Calculated properties

SevenNet-0+D3(BJ) (machine-learned potential) gives Cd1 Cl4 K2 in C2/m a shear modulus (Hill average) of 11.08 GPa, a Young's modulus (Hill average) of 28.60 GPa, a Poisson's ratio (Hill average) of 0.291, a longitudinal speed of sound in a polycrystal of 3.593 km/s, a transverse speed of sound in a polycrystal of 1.951 km/s and an elastic Debye temperature of 215.8 K. PBEsol predicts that Ga5P2AsSb2 in I-4m2 (on the lattice of In5P2AsSb2) has a shear modulus (Hill average) of 26.57 GPa, a Young's modulus (Hill average) of 54.48 GPa, an elastic constant C11 of 55.15 GPa, an elastic constant C12 of -0.78 GPa, an elastic constant C13 of 3.40 GPa and an elastic constant C33 of 49.70 GPa.